La2 N3 O1 Ta1 (100) surface [Immm, No. 71], 5.9 Å film by HISS => VBM depth below vacuum 3.42 eV
BaCuBi [I41md], (110) surface, 6.6 Å film by DFT-LDA (remark: doubtful: it includes the strain energy of another functional's geometry) => surface energy 0.72 J/m2